With EAM (force field), we obtain for Mg3Pd6Ag2Au (C2/m) (+1.6% biaxial strain in the (001) plane, other dimensions held) (remark: doubtful: it relaxed to a cell whose proportions differ from the given one's by over 8%) an E(ε) − E(0) of 6.324 meV atom⁻¹ and a mean in-plane stress σ$_∥$ (positive = tensile) of 3.615 GPa.
With DFT-PBEsol, we obtain for CdHg$_5$S$_4$Te$_2$ (P3m1) (uniaxial strain ∥ [11-20]: +3%) an E(ε) − E(0) of 3.226 meV atom⁻¹ and a uniaxial stress (tension positive) of 1.208 GPa.
With MEAM (force field), we obtain for FeCo$_4$Mn (P6/mmm) (uniaxial strain ∥ [0001]: +1.2%) an E(ε) − E(0) of 1.360 meV atom⁻¹ and a uniaxial stress (tension positive) of 3.147 GPa.
With rVV10, we obtain for In3GaSe3S (Cm) (+0.5% uniaxial strain along [001]) an E(ε) − E(0) of 0.124 meV atom⁻¹ and a uniaxial stress (tension positive) of 0.276 GPa.
Calculations on MgAl$_2$Se$_4$ (I-42m) (+3% (001) biaxial strain, out-of-plane dimension fixed) with DFT-PBEsol yield an E(ε) − E(0) of 13.46 meV atom⁻¹ and a mean in-plane stress σ$_∥$ (positive = tensile) of 2.712 GPa.
With DFT-PBEsol, we obtain for In3AlP2As2 (P3m1) (-4.5% uniaxial strain along [1-100], other dimensions held) an E(ε) − E(0) of 18.07 meV atom⁻¹ and a uniaxial stress (tension positive) of -5.152 GPa.
Calculations on tetragonal germanium oxide (+2.4% strain along [110], no Poisson relaxation) with DFT-PBEsol yield an E(ε) − E(0) of 7.174 meV atom⁻¹ and a uniaxial stress (tension positive) of 10.17 GPa.
Calculations on Pd$_2$PtSn (P4/mmm) (-3% equibiaxial strain in (001)) with MACE-MPA-0 (machine-learned potential) yield an E(ε) − E(0) of 20.39 meV atom⁻¹ and a mean in-plane stress σ$_∥$ (positive = tensile) of -6.866 GPa.
Calculations on monoclinic digallium trisulfide (Cc) (+1.2% equibiaxial strain in (001)) with DFT-r2SCAN yield an E(ε) − E(0) of 1.383 meV atom⁻¹ and a mean in-plane stress σ$_∥$ (positive = tensile) of 0.810 GPa.
Calculations on B1 calcia (+2% equibiaxial strain in (110)) with BLYP+D3 yield an E(ε) − E(0) of 8.230 meV atom⁻¹ and a mean in-plane stress σ$_∥$ (positive = tensile) of 4.640 GPa.
Calculations on MgHfN$_2$ (R-3m) (uniaxial strain ∥ [0001]: -1.5%) with DFT (LDA) yield an E(ε) − E(0) of 2.784 meV atom⁻¹ and a uniaxial stress (tension positive) of -5.490 GPa.
With LAK, we obtain for potassium tantalum oxide (KTaO$_3$) (Pm-3m) (+2.4% strain along [001], no Poisson relaxation) an E(ε) − E(0) of 8.833 meV atom⁻¹ and a uniaxial stress (tension positive) of 9.441 GPa.
Calculations on Mg2Zn3Al (R-3m) (-1.6% biaxial strain in the (0001) plane) with DFT-HSE06 (remark: doubtful) yield an E(ε) − E(0) of 3.382 meV atom⁻¹.
Calculations on HfSeH$_2$ (Pmn2$_1$) (uniaxial strain ∥ [100]: +1%) with DFT-r2SCAN yield an E(ε) − E(0) of 0.801 meV atom⁻¹ and a uniaxial stress (tension positive) of 2.128 GPa.
With DFT-r2SCAN, we obtain for SrCa$_2$F$_6$ (P-31m) (+0.8% equibiaxial strain in (0001)) an E(ε) − E(0) of 0.445 meV atom⁻¹ and a mean in-plane stress σ$_∥$ (positive = tensile) of 0.536 GPa.
With DFT-PBEsol, we obtain for beryllium telluride (BeTe) (P4$_2$/mnm) (uniaxial strain ∥ [110]: -2%) an E(ε) − E(0) of 1.531 meV atom⁻¹ and a uniaxial stress (tension positive) of -1.032 GPa.